Relaxed structures from a DFT study of V on Si's site at the C core of the basal 90° Shockley partial in SiC (P63mc)

They can include metastable forms and reference structures, such as a clean host or a free molecule. Learned potentials proposed many of the starting structures, and made any amorphous part.

The defect in the dipole's cell (C448Si447V, charge -1, net moment 2 μB), relaxed in r2SCAN:
896
Lattice="19.5304 -20.1947 -1.4829 17.7455 20.1947 1.5496 0 0 12.3107" pbc="T T T"
C 7.018 -2.963 -0.097
Si 5.319 -2.243 -0.094
C 19.103 -17.97 -0.031
Si 20.906 -17.349 -0.03
C 20.985 -15.451 -0.006
C 15.689 -15.425 -0.013
Si 17.465 -14.803 -0.006
Si 22.781 -14.828 0.001
C 17.5 -12.909 0.015
C 22.816 -12.919 0.026
Si 15.737 -12.277 0.015
Si 21.044 -12.287 0.023
Si 26.389 -12.31 0.049
C 10.429 -10.418 0.022
C 15.736 -10.398 0.032
C 21.052 -10.39 0.041
Si 13.963 -9.78 0.032
Si 19.273 -9.76 0.041
C 8.648 -7.954 0.004
C 13.942 -7.903 0.049
Si 10.42 -7.358 0.034
C 31.812 -5.315 0.028
Si 6.938 -4.84 -0.041
Si 28.179 -4.573 0.037
C 33.734 -2.811 -0.006
C 28.168 -2.599 0.002
Si 31.968 -2.149 -0.022
C 26.399 -10.39 0.054
Si 24.619 -9.745 0.051
C 19.25 -7.863 0.06
C 24.615 -7.827 0.066
C 29.973 -7.82 0.053
Si 15.696 -7.259 0.058
Si 21.022 -7.23 0.066
Si 26.399 -7.175 0.067
C 10.412 -5.513 0.056
C 15.644 -5.376 0.082
C 20.968 -5.338 0.087
C 26.383 -5.253 0.081
Si 12.134 -4.815 0.078
Si 17.391 -4.727 0.088
Si 22.737 -4.692 0.095
C 12.074 -2.928 0.121
C 17.277 -2.835 0.112
C 22.62 -2.798 0.125
Si 10.302 -2.399 0.132
Si 15.479 -2.217 0.12
Si 20.792 -2.187 0.118
Si 26.224 -2.074 0.132
C 15.252 -0.333 0.148
C 20.575 -0.303 0.137
Si 18.768 0.323 0.126
Si 13.417 0.278 0.188
Si 24.046 0.369 0.195
C 25.84 -0.219 0.301
C 9.839 -0.555 0.403
C 8.267 -0.585 1.207
C 29.62 -0.194 1.304
C 2.907 -0.319 1.434
Si 4.748 0.282 1.368
Si 31.411 0.386 1.426
C 4.941 2.186 1.442
Si 6.789 2.786 1.437
Si 18.247 -17.334 1.51
C 23.657 -15.467 1.539
C 18.329 -15.441 1.53
Si 14.834 -14.778 1.529
Si 20.113 -14.814 1.535
C 14.857 -12.895 1.55
Si 7.766 -7.347 1.535
C 7.779 -5.492 1.517
C 4.431 -2.89 1.458
C 30.998 -2.757 1.531
Si 7.881 -2.396 1.455
Si 2.713 -2.213 1.458
Si 34.67 -2.185 1.527
Si 29.208 -2.05 1.501
C 34.877 -0.291 1.491
Si 36.684 0.332 1.504
C 31.586 2.275 1.499
Si 33.362 2.881 1.513
Si 28.166 3.02 1.525
C 6.818 4.703 1.511
C 28.179 4.868 1.541
Si 29.949 5.45 1.539
Si 10.43 10.443 1.545
C 15.799 12.31 1.531
C 21.1 12.282 1.535
Si 17.585 12.932 1.528
Si 22.873 12.89 1.535
Si 12.242 12.977 1.529
C 17.644 14.824 1.507
C 22.91 14.764 1.511
Si 14.1 15.486 1.504
Si 19.437 15.452 1.503
C 19.553 17.347 1.473
Si 17.813 17.996 1.473
C 20.152 -12.913 1.558
C 25.487 -12.933 1.584
Si 13.092 -12.273 1.551
Si 18.385 -12.284 1.557
Si 23.713 -12.292 1.571
C 13.088 -10.408 1.566
C 18.389 -10.394 1.576
C 23.724 -10.385 1.586
Si 11.313 -9.807 1.564
Si 16.614 -9.765 1.575
Si 21.942 -9.753 1.585
Si 27.291 -9.743 1.596
C 11.302 -7.947 1.574
C 16.588 -7.876 1.594
C 21.927 -7.849 1.602
C 27.296 -7.814 1.603
Si 13.052 -7.297 1.589
Si 18.352 -7.243 1.601
Si 23.706 -7.208 1.608
Si 29.08 -7.168 1.591
C 13.017 -5.423 1.613
C 18.295 -5.355 1.623
C 23.665 -5.308 1.627
C 29.092 -5.233 1.578
Si 9.543 -4.916 1.594
Si 14.749 -4.751 1.624
Si 20.053 -4.713 1.63
Si 30.924 -4.658 1.564
Si 25.445 -4.644 1.631
C 10.505 2.097 1.643
C 15.937 2.202 1.646
C 21.249 2.229 1.645
C 26.43 2.389 1.638
Si 12.296 2.771 1.643
Si 17.698 2.837 1.637
Si 22.986 2.876 1.645
C 12.239 4.678 1.603
C 17.614 4.726 1.61
C 22.921 4.76 1.61
Si 8.628 5.298 1.561
Si 14.019 5.332 1.603
Si 19.378 5.365 1.606
Si 24.663 5.431 1.596
C 8.638 7.232 1.557
C 13.993 7.242 1.579
C 19.339 7.257 1.583
C 24.643 7.299 1.577
C 29.954 7.319 1.559
Si 12.206 7.87 1.57
Si 17.558 7.879 1.578
Si 22.869 7.894 1.579
Si 28.18 7.921 1.562
C 12.208 9.784 1.552
C 17.55 9.77 1.557
C 22.856 9.764 1.562
Si 15.776 10.408 1.551
Si 21.089 10.397 1.556
Si 26.397 10.38 1.565
C 9.56 -3.088 1.653
C 14.647 -2.859 1.654
C 19.934 -2.82 1.654
C 25.35 -2.744 1.669
Si 12.857 -2.257 1.671
Si 18.124 -2.201 1.652
Si 23.486 -2.156 1.668
C 12.554 -0.378 1.748
C 17.919 -0.316 1.666
C 23.218 -0.278 1.72
Si 16.102 0.309 1.676
Si 21.417 0.338 1.68
Si 10.662 0.194 1.861
Si 26.623 0.544 1.883
Si 7.457 0.218 2.754
Si 28.832 0.548 2.807
C 5.597 -0.361 2.898
C 19.102 -17.97 3.048
Si 20.904 -17.346 3.049
Si 6.932 -4.854 3.046
C 7.004 -2.988 3
Si 5.327 -2.253 2.979
C 32.236 -0.262 2.979
Si 2.064 0.32 2.969
Si 34.036 0.349 3.024
C 7.677 2.116 2.981
C 2.239 2.214 2.99
C 29.008 2.394 3.042
Si 4.061 2.824 2.981
Si 30.768 2.943 3.045
Si 5.931 5.344 3.041
C 14.975 14.842 3.047
C 20.287 14.803 3.047
Si 22.069 15.42 3.045
Si 16.779 15.466 3.042
C 16.893 17.363 3.017
C 20.984 -15.45 3.072
C 15.689 -15.425 3.064
Si 17.464 -14.803 3.071
Si 22.778 -14.828 3.08
C 17.5 -12.908 3.092
C 22.815 -12.919 3.105
Si 15.737 -12.277 3.092
Si 21.043 -12.287 3.101
Si 26.389 -12.31 3.127
C 10.428 -10.417 3.1
C 15.736 -10.397 3.11
C 21.052 -10.39 3.119
C 26.4 -10.39 3.132
Si 13.963 -9.779 3.109
Si 19.273 -9.76 3.119
Si 24.619 -9.746 3.129
C 8.648 -7.953 3.081
C 13.941 -7.901 3.125
C 19.25 -7.863 3.137
C 24.615 -7.827 3.143
C 29.973 -7.821 3.131
Si 10.419 -7.356 3.112
Si 15.696 -7.259 3.135
Si 21.022 -7.23 3.144
Si 26.399 -7.175 3.145
C 10.412 -5.509 3.134
C 31.812 -5.315 3.106
Si 28.179 -4.573 3.115
C 33.734 -2.811 3.072
C 28.168 -2.599 3.08
Si 31.967 -2.149 3.056
C 34.205 2.239 3.05
Si 9.536 2.694 3.137
C 9.527 4.633 3.119
C 14.936 4.71 3.147
C 25.545 4.831 3.136
C 30.812 4.816 3.073
Si 11.318 5.298 3.131
Si 16.708 5.353 3.144
Si 22.03 5.381 3.145
Si 27.3 5.466 3.091
C 11.311 7.225 3.11
C 16.672 7.252 3.12
C 21.996 7.266 3.121
C 27.295 7.325 3.099
Si 9.531 7.87 3.096
Si 14.884 7.873 3.115
Si 20.219 7.883 3.118
Si 25.519 7.912 3.112
C 9.538 9.795 3.085
C 14.882 9.774 3.094
C 20.207 9.766 3.098
C 25.511 9.771 3.105
Si 13.105 10.419 3.088
Si 18.438 10.403 3.092
Si 23.738 10.386 3.098
C 13.127 12.332 3.071
C 18.457 12.298 3.071
C 23.739 12.257 3.079
Si 14.92 12.946 3.067
Si 20.234 12.918 3.069
C 15.644 -5.375 3.158
C 20.968 -5.338 3.164
C 26.383 -5.253 3.159
Si 12.137 -4.817 3.156
Si 17.391 -4.727 3.165
Si 22.737 -4.692 3.172
C 12.081 -2.934 3.202
C 17.276 -2.835 3.188
C 22.62 -2.798 3.202
Si 10.315 -2.401 3.222
Si 15.477 -2.218 3.195
Si 20.792 -2.187 3.195
Si 26.224 -2.074 3.21
C 15.249 -0.334 3.22
C 20.576 -0.303 3.214
Si 18.768 0.323 3.203
C 13.243 2.171 3.193
C 18.605 2.215 3.18
C 23.866 2.26 3.19
Si 15.015 2.817 3.179
Si 20.355 2.851 3.178
Si 25.569 2.97 3.175
C 20.275 4.737 3.15
Si 13.413 0.277 3.261
Si 24.046 0.37 3.273
C 25.841 -0.219 3.379
C 9.89 -0.568 3.515
C 8.301 -0.549 4.177
C 29.62 -0.194 4.381
C 4.434 -2.878 4.532
Si 7.887 -2.384 4.518
Si 2.711 -2.214 4.534
C 2.921 -0.319 4.501
Si 4.751 0.292 4.455
Si 31.411 0.386 4.503
C 4.935 2.186 4.518
Si 6.776 2.774 4.522
C 17.996 19.891 4.53
Si 18.246 -17.333 4.588
C 23.657 -15.47 4.616
C 18.328 -15.441 4.608
Si 14.834 -14.778 4.607
Si 20.112 -14.813 4.614
C 14.857 -12.895 4.627
C 20.151 -12.912 4.636
Si 13.092 -12.273 4.628
Si 18.384 -12.284 4.635
Si 23.713 -12.295 4.649
C 13.088 -10.407 4.644
Si 11.313 -9.807 4.641
Si 7.767 -7.351 4.615
C 7.78 -5.498 4.598
Si 30.924 -4.658 4.642
C 30.997 -2.757 4.608
Si 34.669 -2.185 4.605
Si 29.208 -2.05 4.578
C 34.875 -0.291 4.57
Si 36.68 0.333 4.584
C 31.586 2.275 4.576
Si 33.361 2.881 4.591
Si 28.166 3.02 4.603
C 6.818 4.685 4.579
C 28.179 4.868 4.618
Si 8.626 5.289 4.64
Si 29.949 5.45 4.617
C 8.636 7.225 4.634
C 29.954 7.319 4.636
Si 12.203 7.866 4.647
Si 28.18 7.921 4.639
C 12.207 9.781 4.629
C 17.55 9.77 4.635
C 22.856 9.765 4.64
Si 10.43 10.442 4.623
Si 15.776 10.408 4.629
Si 21.088 10.396 4.634
Si 26.397 10.38 4.642
C 15.8 12.31 4.609
C 21.099 12.281 4.613
Si 17.585 12.932 4.606
Si 22.871 12.886 4.614
Si 12.242 12.977 4.607
C 17.643 14.823 4.585
C 22.907 14.757 4.592
Si 14.099 15.486 4.582
Si 19.435 15.452 4.581
C 19.55 17.346 4.553
Si 17.81 17.996 4.552
C 25.488 -12.94 4.659
C 18.389 -10.394 4.653
C 23.725 -10.387 4.663
Si 16.614 -9.765 4.653
Si 21.943 -9.754 4.662
Si 27.292 -9.744 4.674
C 11.302 -7.947 4.651
C 16.588 -7.876 4.671
C 21.928 -7.849 4.68
C 27.296 -7.814 4.68
Si 13.054 -7.298 4.666
Si 18.352 -7.243 4.678
Si 23.706 -7.208 4.685
Si 29.08 -7.168 4.668
C 13.02 -5.426 4.69
C 18.295 -5.355 4.7
C 23.665 -5.309 4.705
C 29.092 -5.233 4.655
Si 9.541 -4.915 4.673
Si 14.752 -4.752 4.701
Si 20.053 -4.713 4.707
Si 25.445 -4.644 4.709
C 9.556 -3.086 4.733
C 14.653 -2.86 4.732
C 19.934 -2.821 4.73
C 25.35 -2.744 4.746
Si 12.867 -2.26 4.749
Si 18.125 -2.201 4.728
Si 23.486 -2.156 4.746
C 17.92 -0.316 4.741
C 10.509 2.087 4.722
C 15.938 2.202 4.723
C 21.248 2.229 4.722
C 26.43 2.389 4.716
Si 12.3 2.768 4.72
Si 17.699 2.837 4.715
Si 22.986 2.876 4.722
C 12.237 4.674 4.68
C 17.615 4.726 4.688
C 22.921 4.76 4.688
Si 14.019 5.331 4.68
Si 19.378 5.364 4.684
Si 24.663 5.43 4.673
C 13.992 7.241 4.656
C 19.339 7.257 4.661
C 24.643 7.299 4.655
Si 17.558 7.879 4.656
Si 22.869 7.894 4.656
C 12.578 -0.378 4.83
C 23.218 -0.278 4.797
Si 16.104 0.309 4.75
Si 21.417 0.338 4.758
Si 10.701 0.185 4.954
Si 26.623 0.544 4.961
Si 7.49 0.212 5.814
Si 28.832 0.548 5.885
C 5.616 -0.359 5.965
Si 2.074 0.32 6.047
C 19.103 -17.969 6.124
Si 20.905 -17.347 6.128
C 20.984 -15.451 6.15
C 15.689 -15.425 6.142
Si 17.464 -14.802 6.149
Si 6.936 -4.85 6.121
C 7.013 -2.979 6.071
C 33.733 -2.811 6.15
Si 5.334 -2.253 6.058
Si 31.967 -2.149 6.134
C 32.234 -0.262 6.056
Si 34.034 0.349 6.102
C 7.683 2.111 6.051
C 2.24 2.213 6.067
C 34.204 2.24 6.128
C 29.008 2.394 6.12
Si 4.058 2.824 6.065
Si 30.767 2.943 6.123
Si 5.931 5.334 6.119
C 13.126 12.331 6.148
C 18.457 12.298 6.149
Si 14.92 12.945 6.144
Si 20.235 12.918 6.147
C 14.975 14.841 6.124
C 20.288 14.805 6.125
Si 22.07 15.422 6.121
Si 16.779 15.466 6.12
C 16.892 17.363 6.096
Si 22.779 -14.829 6.159
C 17.5 -12.908 6.17
C 22.815 -12.92 6.182
Si 15.737 -12.277 6.17
Si 21.043 -12.287 6.179
Si 26.389 -12.312 6.204
C 10.429 -10.418 6.177
C 15.737 -10.398 6.187
C 21.052 -10.39 6.197
C 26.4 -10.391 6.209
Si 13.963 -9.781 6.186
Si 19.273 -9.76 6.196
Si 24.62 -9.746 6.207
C 8.649 -7.955 6.159
C 13.942 -7.904 6.202
C 19.25 -7.863 6.215
C 24.615 -7.828 6.221
C 29.973 -7.821 6.208
Si 10.42 -7.357 6.189
Si 15.696 -7.26 6.212
Si 21.022 -7.23 6.221
Si 26.399 -7.175 6.223
C 10.413 -5.51 6.21
C 15.646 -5.377 6.235
C 20.968 -5.338 6.242
C 26.383 -5.253 6.237
C 31.812 -5.315 6.184
Si 12.14 -4.821 6.233
Si 17.392 -4.728 6.242
Si 28.179 -4.573 6.192
C 28.168 -2.6 6.157
Si 9.544 2.689 6.217
C 9.528 4.628 6.197
C 14.936 4.71 6.224
C 20.275 4.737 6.228
C 25.545 4.831 6.213
C 30.812 4.816 6.15
Si 11.319 5.296 6.21
Si 16.708 5.353 6.221
Si 22.03 5.381 6.222
Si 27.3 5.465 6.168
C 11.311 7.223 6.188
C 16.671 7.252 6.198
C 21.996 7.266 6.199
C 27.295 7.325 6.177
Si 9.53 7.867 6.174
Si 14.884 7.873 6.192
Si 20.219 7.883 6.196
Si 25.52 7.912 6.189
C 9.538 9.793 6.162
C 14.882 9.773 6.171
C 20.207 9.766 6.176
C 25.511 9.771 6.182
Si 13.105 10.418 6.165
Si 18.438 10.403 6.17
Si 23.738 10.385 6.176
C 23.74 12.256 6.157
Si 22.737 -4.692 6.25
C 12.088 -2.938 6.278
C 17.28 -2.836 6.265
C 22.62 -2.798 6.28
Si 10.323 -2.407 6.298
Si 15.485 -2.219 6.272
Si 20.792 -2.187 6.273
Si 26.224 -2.074 6.288
C 15.261 -0.334 6.298
C 20.575 -0.304 6.292
Si 13.434 0.276 6.339
Si 18.768 0.322 6.28
C 13.246 2.17 6.27
C 18.605 2.215 6.258
C 23.866 2.26 6.268
Si 15.017 2.817 6.257
Si 20.355 2.851 6.256
Si 25.569 2.97 6.253
Si 24.046 0.37 6.35
C 25.84 -0.219 6.456
C 9.909 -0.574 6.581
C 8.325 -0.556 7.22
C 29.619 -0.194 7.459
Si 4.768 0.289 7.54
C 4.436 -2.877 7.607
Si 7.895 -2.383 7.596
Si 2.714 -2.214 7.611
C 2.932 -0.319 7.576
C 34.876 -0.291 7.646
Si 31.41 0.386 7.581
C 4.939 2.183 7.597
Si 6.779 2.767 7.607
C 19.552 17.348 7.63
Si 17.81 17.996 7.629
C 18.003 19.891 7.605
Si 18.247 -17.334 7.666
C 23.659 -15.471 7.694
C 18.329 -15.441 7.685
Si 14.834 -14.778 7.684
Si 20.113 -14.814 7.692
C 14.857 -12.895 7.705
C 20.152 -12.913 7.713
C 25.488 -12.938 7.734
Si 13.092 -12.273 7.706
Si 18.385 -12.284 7.713
Si 23.714 -12.294 7.726
C 13.089 -10.408 7.722
C 18.389 -10.394 7.731
C 23.725 -10.386 7.741
Si 11.313 -9.808 7.719
Si 16.614 -9.766 7.731
Si 21.943 -9.754 7.74
C 11.303 -7.949 7.728
C 16.588 -7.876 7.749
Si 7.767 -7.352 7.691
Si 13.055 -7.301 7.743
Si 29.08 -7.168 7.746
C 7.781 -5.5 7.673
C 29.092 -5.233 7.733
Si 9.543 -4.919 7.75
Si 30.924 -4.658 7.72
C 30.997 -2.757 7.686
Si 34.669 -2.185 7.682
Si 29.208 -2.05 7.656
Si 36.682 0.333 7.66
C 31.586 2.275 7.654
Si 33.361 2.881 7.669
Si 28.166 3.02 7.681
C 6.82 4.68 7.655
C 28.179 4.868 7.696
Si 8.627 5.287 7.719
Si 29.949 5.45 7.694
C 8.636 7.224 7.712
C 13.992 7.24 7.733
C 19.339 7.257 7.738
C 24.643 7.299 7.732
C 29.954 7.319 7.714
Si 12.203 7.865 7.725
Si 17.558 7.879 7.733
Si 22.869 7.893 7.734
Si 28.18 7.92 7.717
C 12.207 9.781 7.706
C 17.55 9.77 7.713
C 22.856 9.764 7.718
Si 10.43 10.441 7.7
Si 15.776 10.408 7.707
Si 21.089 10.396 7.712
Si 26.397 10.379 7.72
C 15.8 12.31 7.686
C 21.1 12.281 7.69
Si 17.585 12.932 7.684
Si 22.872 12.887 7.691
Si 12.242 12.977 7.684
C 17.643 14.824 7.663
C 22.909 14.761 7.668
Si 14.099 15.486 7.66
Si 19.436 15.452 7.658
Si 27.292 -9.744 7.751
C 21.927 -7.849 7.757
C 27.296 -7.814 7.758
Si 18.351 -7.243 7.756
Si 23.706 -7.208 7.763
C 13.024 -5.432 7.766
C 18.295 -5.355 7.778
C 23.664 -5.309 7.783
Si 14.755 -4.754 7.778
Si 20.053 -4.714 7.785
Si 25.444 -4.644 7.787
C 9.563 -3.091 7.809
C 14.661 -2.863 7.807
C 19.934 -2.821 7.809
C 25.35 -2.744 7.824
Si 12.879 -2.266 7.824
Si 18.125 -2.202 7.807
Si 23.485 -2.156 7.824
C 17.921 -0.317 7.821
Si 16.106 0.308 7.831
Si 21.417 0.338 7.835
C 10.513 2.078 7.8
C 15.938 2.201 7.801
C 21.248 2.229 7.8
C 26.43 2.389 7.794
Si 12.301 2.767 7.798
Si 17.699 2.836 7.793
Si 22.986 2.876 7.8
C 12.237 4.673 7.758
C 17.615 4.726 7.765
C 22.921 4.76 7.765
Si 14.019 5.331 7.757
Si 19.378 5.364 7.762
Si 24.663 5.43 7.751
C 12.599 -0.383 7.899
C 23.218 -0.278 7.875
Si 10.735 0.167 8.02
Si 26.623 0.544 8.038
Si 7.512 0.203 8.889
C 5.633 -0.365 9.049
Si 28.832 0.548 8.963
C 7.006 -2.993 9.137
Si 5.336 -2.256 9.138
C 32.235 -0.262 9.134
Si 2.073 0.319 9.122
C 7.687 2.107 9.136
C 2.243 2.213 9.144
Si 4.065 2.82 9.15
C 19.104 -17.97 9.202
Si 20.907 -17.349 9.205
C 20.985 -15.452 9.227
C 15.689 -15.425 9.22
Si 17.465 -14.803 9.227
Si 22.781 -14.829 9.236
C 17.5 -12.909 9.248
Si 15.737 -12.277 9.248
C 8.649 -7.955 9.236
Si 6.933 -4.856 9.196
C 33.734 -2.811 9.227
C 28.168 -2.6 9.235
Si 31.967 -2.149 9.211
Si 34.036 0.349 9.18
C 34.205 2.239 9.205
C 29.008 2.394 9.198
Si 30.767 2.943 9.201
C 30.812 4.816 9.228
Si 5.933 5.336 9.197
Si 27.3 5.465 9.246
C 9.538 9.794 9.239
C 14.882 9.773 9.249
Si 13.105 10.419 9.242
Si 18.438 10.403 9.248
C 13.127 12.331 9.226
C 18.457 12.298 9.226
C 23.74 12.255 9.234
Si 14.92 12.946 9.222
Si 20.235 12.919 9.225
C 14.975 14.842 9.202
C 20.289 14.805 9.202
Si 22.071 15.423 9.199
Si 16.779 15.466 9.198
C 16.892 17.363 9.173
C 22.816 -12.92 9.259
Si 21.044 -12.287 9.257
Si 26.39 -12.311 9.281
C 10.429 -10.418 9.255
C 15.736 -10.398 9.265
C 21.052 -10.39 9.274
C 26.399 -10.39 9.287
Si 13.963 -9.78 9.265
Si 19.273 -9.761 9.274
Si 24.62 -9.746 9.284
C 13.942 -7.903 9.282
C 19.25 -7.863 9.293
C 24.615 -7.827 9.299
C 29.973 -7.82 9.285
Si 10.421 -7.359 9.266
Si 15.696 -7.259 9.291
Si 21.022 -7.23 9.299
Si 26.399 -7.175 9.3
C 10.417 -5.514 9.286
C 15.645 -5.377 9.315
C 20.968 -5.338 9.32
C 26.383 -5.253 9.314
C 31.812 -5.315 9.261
Si 12.148 -4.828 9.31
Si 17.392 -4.728 9.321
Si 22.736 -4.692 9.328
Si 28.179 -4.573 9.27
C 17.279 -2.836 9.345
C 13.246 2.17 9.349
C 18.604 2.215 9.336
C 23.866 2.26 9.345
Si 9.543 2.689 9.294
Si 15.016 2.817 9.335
Si 20.355 2.851 9.334
Si 25.569 2.97 9.33
C 9.529 4.63 9.274
C 14.936 4.71 9.302
C 20.275 4.737 9.305
C 25.545 4.831 9.291
Si 11.319 5.297 9.288
Si 16.708 5.353 9.299
Si 22.03 5.381 9.3
C 11.312 7.224 9.266
C 16.672 7.252 9.275
C 21.996 7.266 9.277
C 27.295 7.325 9.254
Si 9.531 7.869 9.251
Si 14.885 7.873 9.269
Si 20.219 7.883 9.274
Si 25.52 7.911 9.267
C 20.207 9.765 9.254
C 25.511 9.77 9.26
Si 23.738 10.385 9.253
C 12.111 -2.955 9.351
C 22.62 -2.798 9.358
Si 10.356 -2.429 9.365
Si 15.482 -2.22 9.352
Si 20.792 -2.187 9.351
Si 26.224 -2.074 9.366
C 15.259 -0.335 9.379
C 20.575 -0.304 9.37
Si 13.428 0.277 9.422
Si 18.768 0.322 9.359
Si 24.046 0.369 9.428
C 25.84 -0.219 9.534
C 9.979 -0.611 9.612
C 8.461 -0.624 10.165
C 29.62 -0.194 10.537
Si 7.913 -2.383 10.639
C 2.921 -0.32 10.643
Si 4.779 0.281 10.641
Si 18.248 -17.335 10.743
C 7.781 -5.498 10.749
C 4.434 -2.887 10.681
Si 2.716 -2.212 10.686
Si 29.208 -2.05 10.734
C 34.878 -0.291 10.723
Si 36.685 0.332 10.736
Si 31.411 0.386 10.659
C 4.946 2.182 10.679
C 31.586 2.275 10.732
Si 6.793 2.765 10.711
Si 33.361 2.881 10.746
C 6.821 4.692 10.727
C 17.643 14.823 10.74
C 22.907 14.756 10.744
Si 14.099 15.486 10.737
Si 19.436 15.452 10.736
C 19.551 17.347 10.705
Si 17.811 17.996 10.705
C 18.001 19.891 10.678
C 23.66 -15.469 10.771
C 18.329 -15.442 10.763
Si 14.834 -14.778 10.762
Si 20.114 -14.814 10.769
C 14.857 -12.895 10.783
C 20.152 -12.913 10.791
C 25.489 -12.936 10.813
Si 13.092 -12.273 10.784
Si 18.385 -12.284 10.79
Si 23.714 -12.294 10.803
C 13.088 -10.408 10.8
C 18.389 -10.394 10.809
C 23.725 -10.386 10.819
Si 11.313 -9.808 10.797
Si 16.614 -9.766 10.809
Si 21.943 -9.754 10.818
Si 27.292 -9.743 10.829
C 11.303 -7.948 10.807
C 16.588 -7.876 10.827
C 21.927 -7.849 10.835
C 27.296 -7.814 10.836
Si 7.767 -7.35 10.769
Si 13.054 -7.3 10.824
Si 18.351 -7.243 10.834
Si 23.706 -7.208 10.841
Si 29.08 -7.168 10.824
C 13.021 -5.429 10.85
C 29.092 -5.233 10.811
Si 9.545 -4.922 10.826
Si 30.924 -4.658 10.797
C 30.998 -2.757 10.764
Si 34.67 -2.185 10.76
Si 28.166 3.02 10.758
C 12.239 4.676 10.835
C 17.614 4.726 10.843
C 22.921 4.76 10.843
C 28.179 4.868 10.774
Si 8.629 5.294 10.797
Si 14.02 5.332 10.834
Si 19.378 5.364 10.84
Si 24.663 5.43 10.829
Si 29.949 5.45 10.772
C 8.638 7.23 10.788
C 13.994 7.242 10.811
C 19.339 7.257 10.816
C 24.643 7.299 10.81
C 29.954 7.319 10.792
Si 12.206 7.87 10.802
Si 17.558 7.879 10.811
Si 22.869 7.894 10.812
Si 28.18 7.92 10.795
C 12.208 9.784 10.783
C 17.55 9.77 10.79
C 22.856 9.764 10.795
Si 10.43 10.442 10.777
Si 15.776 10.408 10.784
Si 21.088 10.396 10.789
Si 26.397 10.379 10.798
C 15.8 12.31 10.764
C 21.099 12.28 10.768
Si 17.585 12.932 10.761
Si 22.871 12.885 10.768
Si 12.242 12.977 10.762
C 18.295 -5.355 10.856
C 23.664 -5.308 10.861
Si 14.751 -4.752 10.858
Si 20.053 -4.713 10.863
Si 25.445 -4.644 10.864
C 9.574 -3.1 10.875
C 14.654 -2.86 10.89
C 19.934 -2.821 10.887
C 25.35 -2.744 10.902
Si 12.867 -2.258 10.904
Si 18.124 -2.201 10.886
Si 23.486 -2.156 10.901
C 17.92 -0.316 10.9
Si 16.103 0.308 10.911
Si 21.417 0.338 10.913
C 10.505 2.093 10.877
C 15.937 2.202 10.879
C 21.248 2.229 10.878
C 26.43 2.389 10.871
Si 12.298 2.768 10.875
Si 17.698 2.836 10.871
Si 22.986 2.876 10.878
C 12.58 -0.376 10.985
C 23.218 -0.278 10.953
Si 10.681 0.19 11.085
Si 26.623 0.544 11.116
V 7.617 0.175 11.891
Si 28.832 0.548 12.04
C 5.525 -0.399 12.155
C 32.236 -0.262 12.211
Si 2.077 0.315 12.199
C 2.243 2.211 12.222
C 7.723 2.229 12.238
Si 4.065 2.82 12.221
C 16.894 17.363 12.25
Si 34.036 0.349 12.257
C 34.205 2.239 12.283
C 29.008 2.394 12.276
Si 30.768 2.943 12.278
C 30.812 4.816 12.306
Si 5.935 5.337 12.273
Si 27.3 5.466 12.324
C 11.318 7.235 12.343
C 27.295 7.325 12.332
Si 9.533 7.871 12.328
Si 14.885 7.873 12.347
Si 25.52 7.912 12.345
C 9.538 9.796 12.317
C 14.882 9.774 12.327
C 20.207 9.766 12.332
C 25.511 9.771 12.338
Si 13.105 10.419 12.32
Si 18.438 10.403 12.326
Si 23.738 10.385 12.331
C 13.127 12.332 12.304
C 18.457 12.298 12.304
C 23.739 12.256 12.312
Si 14.92 12.946 12.3
Si 20.234 12.918 12.302
C 14.975 14.842 12.279
C 20.288 14.803 12.279
Si 22.07 15.422 12.274
Si 16.779 15.466 12.275
C 13.242 2.172 12.428
C 18.604 2.215 12.414
C 23.866 2.26 12.423
Si 9.536 2.73 12.372
Si 15.014 2.817 12.413
Si 20.355 2.851 12.411
Si 25.569 2.97 12.408
C 9.549 4.664 12.352
C 14.935 4.711 12.38
C 20.275 4.737 12.383
C 25.545 4.831 12.369
Si 11.326 5.313 12.365
Si 16.708 5.353 12.377
Si 22.03 5.381 12.378
C 16.672 7.252 12.353
C 21.996 7.266 12.355
Si 20.219 7.883 12.352
C 18.003 19.89 13.758
